In<sub>4</sub>P<sub>3</sub>As (I2<sub>1</sub>2<sub>1</sub>2<sub>1</sub>, orthorhombic), substitutional Ge on the As site, 1 in 4 | DFT (PBEsol) | substitutional energy 1.25 eV
In<sub>3</sub>Se<sub>4</sub> (R-3m, rhombohedral), substitutional Ti on the In site (3-fold site), 1 in 12 | DFT (LDA) (remark: doubtful: it includes the strain energy of another functional's geometry) | substitutional energy -1.08 eV
9R-BaRuO3 (R-3m), F substituting for O (site 2 of 2), 1 in 18 | DFT (r2SCAN) | substitutional energy -1.04 eV
LaV<sub>2</sub>Si<sub>2</sub>C (P4/mmm, tetragonal), substitutional Al on the Si site, 1 in 8 | DFT (LDA) (remark: doubtful: it includes the strain energy of another functional's geometry) | substitutional energy 0.71 eV
AlB<sub>2</sub>As<sub>3</sub> (I-4m2, tetragonal), substitutional Pb on the Al site, 1 in 9 | DFT (PBEsol) | substitutional energy 2.78 eV
cadmium(II) sulfide (Cm, monoclinic), substitutional P on the S site (site 4 of 6), 1 in 24 | r2SCAN+D4 | substitutional energy 2.70 eV
Pb<sub>3</sub>SnSe<sub>2</sub>Te<sub>2</sub> (P4mm, tetragonal), substitutional Sb on the Sn site, 1 in 4 | r2SCAN+rVV10 (remark: doubtful) | substitutional energy 0.97 eV
zinc orthosilicate (I-42d, tetragonal), substitutional Mo on the Zn site, 1 in 16 | DFT (PBEsol) | substitutional energy 4.16 eV
titanium aluminium carbide 312 MAX phase, substitutional Pb on the Ti site (6-fold site), 1 in 24 | PET-OMat-S (machine-learned potential) | substitutional energy 8.64 eV
dihafnium sulfide (P6<sub>3</sub>/mmc, hexagonal), substitutional Mo on the Hf site, 1 in 16 | LAK (remark: doubtful: it includes the strain energy of another functional's geometry) | substitutional energy 2.15 eV
Hf<sub>2</sub>Ge (I4/mcm, tetragonal), substitutional Ru on the Hf site, 1 in 16 | DFT (LDA) (remark: doubtful: it includes the strain energy of another functional's geometry) | substitutional energy 1.20 eV
TlCu2InCl6 (R-3), Ge substituting for In, 1 in 4 | hybrid DFT (HSE06) (remark: doubtful: it includes the strain energy of another functional's geometry) | substitutional energy 2.41 eV
LaPtBN (P4/nmm, tetragonal), substitutional Zr on the La site, 1 in 8 | TM (remark: doubtful: it includes the strain energy of another functional's geometry) | substitutional energy 1.22 eV
Zr<sub>3</sub>Mo<sub>3</sub>N<sub>4</sub> (R32, rhombohedral), substitutional Hf on the Zr site, 1 in 12 | SevenNet-l3i5 (machine-learned potential) | substitutional energy -0.12 eV
TiSi<sub>3</sub>C<sub>4</sub> (Amm2, orthorhombic), substitutional Nb on the Ti site, 1 in 6 | SevenNet-0 (machine-learned potential) | substitutional energy 0.85 eV
Cd2ZnSe3 (Imm2), Br substituting for Se (next to 2 Cd and 2 Zn), 1 in 15 | r2SCAN+D4 | substitutional energy 0.97 eV
TaTi2C3 (P-3m1), P substituting for C (next to 3 Ta and 3 Ti), 1 in 12 | rev-vdW-DF2 (remark: doubtful: it includes the strain energy of another functional's geometry) | substitutional energy 1.58 eV
Ti<sub>2</sub>Pd<sub>2</sub>InGa (P-6m2, hexagonal), substitutional Mg on the Ti site, 1 in 12 | DFT (r2SCAN) (remark: doubtful) | substitutional energy 0.29 eV
Mg2ScBiO6 (R3), Y substituting for Sc, 1 in 7 | SCAN+rVV10 (remark: doubtful: it includes the strain energy of another functional's geometry) | substitutional energy 0.09 eV
Ni<sub>5</sub>InTe (P4/mmm, tetragonal), substitutional I on the Te site, 1 in 4 | rev-vdW-DF2 (remark: doubtful: it includes the strain energy of another functional's geometry) | substitutional energy 1.08 eV
Sr3CaIrO6 (R-3c), S substituting for O, 1 in 24 | vdW-DF-cx (remark: doubtful: it includes the strain energy of another functional's geometry) | substitutional energy 2.79 eV
YZn6Ga2 (P4/mmm), Ca substituting for Y, 1 in 4 | PET-OMAD-S (machine-learned potential) | substitutional energy 0.48 eV
zircon-type LuVO4 (I41/amd), Zn substituting for V, 1 in 6 | DFT (PBEsol) | substitutional energy 10.46 eV
zinc-blende ZnSe, substitutional Ag on the Zn site, 1 in 16 | DFT (r2SCAN) | substitutional energy 2.19 eV
AuNi2CoN (#10), O-for-N substitution (ON), substituted fraction x = 1/6 | DFT (PBEsol) | substitutional energy -0.82 eV
BaIn<sub>4</sub>Ga<sub>3</sub> (P4/mmm, tetragonal), substitutional Rb on the Ba site, 1 in 4 | PET-OMat-S (machine-learned potential) | substitutional energy 1.22 eV
NiRh<sub>2</sub>S<sub>4</sub> (I4<sub>1</sub>/amd, tetragonal), substitutional As on the S site, 1 in 16 | DFT (r2SCAN) | substitutional energy 0.68 eV
Rh<sub>3</sub>Zn (R-3m, rhombohedral), substitutional Au on the Zn site (site 2 of 2), 1 in 9 | PET-OMAD-S (machine-learned potential) | substitutional energy 1.22 eV
γ-titanium monoaluminide, substitutional Mo on the Al site, 1 in 16 | rev-vdW-DF2 (remark: doubtful: it includes the strain energy of another functional's geometry) | substitutional energy 0.71 eV
PtTe (R-3m, rhombohedral), substitutional Ge on the Pt site, 1 in 14 | rVV10 | substitutional energy 0.97 eV
SrIn<sub>2</sub>P<sub>2</sub> (R-3m, rhombohedral), substitutional Sn on the In site, 1 in 14 | PET-MAD-S 1.6+D3(BJ) (machine-learned potential) | substitutional energy 0.72 eV
CoPd<sub>5</sub> (R32, rhombohedral), substitutional Ru on the Co site, 1 in 4 | SevenNet-l3i5 (machine-learned potential) | substitutional energy 0.45 eV